DFT results

formula	symmetry	case	method	remark	result
amorphous In-Zn oxide (In:Zn = 1:2)	-	O atom (bonded to 1 In and 3 Zn; 3.01 Å from the defect) at an O vacancy (charge 0; the missing O was bonded to 4 In; nearest metals In at 1.7 Å, In at 1.8 Å, In at 2.5 Å, Zn at 2.9 Å and In at 2.9 Å)	r²SCAN	not checked against measurements; a learned potential made the glass; includes a lasting rearrangement of the glass; with the core hole its sign may differ	O 1s binding energy shift without final-state effects, relative to the O average in the defect-free film -0.20 eV; initial-state O 1s core-level binding energy shift relative to the same atom in the defect-free structure -0.06 eV
Y-doped polar orthorhombic ZrO₂ (Pca2₁) with Y on 6.25% of cation sites and charge-compensating vacancies on 1.56% of O sites	-	(001) layer under equibiaxial strain of +1%, one Zr₃₀Y₂O₆₃ special quasi-random cell, domain-wall-free polarization reversal through the tetragonal phase	PBEsol	the same calculation in r2SCAN+rVV10 missed its lab check; the tetragonal structure is no minimum here, so the path may pass by others; real films switch at far lower fields	forward-switching intrinsic E_c, from the steepest gradient of the energy–polarization path 7.8 MV/cm; homogeneous-switching coercive field from the path's steepest slope, backward 6.6 MV/cm
free pair of neutral krypton and rhodium atoms	-	collision treated classically, repulsive wall only, lowest state found, as a function of relative translational energy	scalar-relativistic CCSD(T)	not checked against measurements; a point of its curve is missing; less sure, as one determinant describes the pair poorly	elastic momentum-transfer cross section Q_m at 100 eV 4.64 Å²; elastic momentum-transfer cross section Q_m at 300 eV 3.00 Å²; elastic momentum-transfer cross section Q_m at 1000 eV 1.67 Å²
2H-WSe₂	P6₃/mmc	fluorine replacing selenium (F(Se))	HSE06	this method missed its lab check on levels	zero-phonon energy for electron capture at a centre of charge +1 0.79 eV
wurtzite AlN	P63mc	C on N's site, charge +2, spin 1/2, about Cs symmetry, nucleus: Al with 4 N at 1.86 to 2.01 Å, 3.02 Å from the atom with the most spin, mean of 2 alike	DD-PBE0 on HSE06 geometries	this charge is never the stable one; the ground state is unsure; the isotropic part lacks core polarization	²⁷Al isotropic hyperfine coupling constant 23.8 MHz; ²⁷Al anisotropic hyperfine constant b (A∥ = a + 2b) 3.19 MHz
In-Ga-Zn oxide (amorphous, 1:1:4 metal atomic ratio)	-	O atom (bonded to 2 In and 2 Zn; 2.84 Å from the defect) at interstitial H (charge -1; as H on metal; nearest metals In at 1.8 Å, In at 2.0 Å, Zn at 3.0 Å, Zn at 3.0 Å and Zn at 3.2 Å)	HSE06 on r2SCAN geometries	such values missed their lab check; a learned potential made the glass; usually not the lowest form at this charge; includes a lasting rearrangement of the glass	¹⁷O C_Q 2.24 MHz
the reaction 2/3 Ru3(CO)12(g) + 9 SiH2Cl2(g) → Ru2Si3(s) + 6 SiHCl3(g) + 8 CO(g) + 6 H2(g)	-	-	ωB97M-V with measured sublimation enthalpies and rev-vdW-DF2's formation energy of the solid	this method missed its lab check	ΔH(298 K) of reaction -0.94 eV
amorphous Ga₂O₃	-	O atom (bonded to 3 Ga at 1.82 to 1.89 Å), non-defective cell, melt-quench realization 4	r2SCAN with semicore states	such values missed their lab check; a learned potential made the glass	¹⁷O C_Q 5.08 MHz
zinc-blende InP	-	indium vacancy defect (Vac(In)), N↑ − N↓ equivalent to 1 μB at q = -2 and 0 μB at q = -3	HSE06	such energies were too low in their lab check	vertical photoionisation energy for electron release from charge state -3 0.68 eV; vertical emission energy for radiative hole capture at charge state -3 0.67 eV
pristine Ru(0001)	-	Cl atom (in Cl4W; bonded to W, and to Ru of the surface; one of 3 alike) of the adsorbed product of the step WCl5 → WCl4* + Cl*, adsorption density 0.99 nm⁻²	PBEsol ΔSCF on r2SCAN+rVV10 geometries	not checked against measurements; the product may have lower forms	Cl 2p3/2 core-level shift (CLS) from Cl bound to H in gas-phase HCl after conversion to the vacuum scale by adding the adsorbate-free surface's work function -3.27 eV
the gas-phase ion-pair formation e⁻ + CHClBr2 → CClBr2⁺ + H⁻ + e⁻	-	-	CCSD(T)//ωB97X-D3(BJ)	not checked against measurements	thermochemical threshold E_th(0 K) 11.15 eV
bare Co(0001) surface	-	reaction Hf(NMe2)4 → Hf(NMe2)3* + NMe2* (Hf(NMe2)4 = tetrakis(dimethylamido)hafnium) at a full inhibitor layer of butanethiol (bound by BuSH → C4H9S* + ½ H2; 6.1 per nm²), surface cell area 1.47 nm², p = 10 Pa	transition-state theory on optB88-vdW//r2SCAN+rVV10	not checked against measurements; a structure isn't fully relaxed; a surface atom is drawn up, over an unknown barrier; an inhibitor lifts off the surface, over an unknown barrier; from a constrained structure, not a true saddle; includes a rearrangement of the surface; the inhibitors move aside, over an unknown barrier; with estimated vibrations	activation energy for reaction out of the adsorbed state from the Arrhenius equation at 250 °C 4.38 eV; log10 of the rate constant from the adsorbed state in s⁻¹ at 250 °C -32.3; log10 of the reactive sticking coefficient at 250 °C -45.8